CsRbHgGeSe4 (space group I222, No. 23)
functional: r²SCAN
mean distance from Cs to its 14 nearest neighbours: 3.818 Å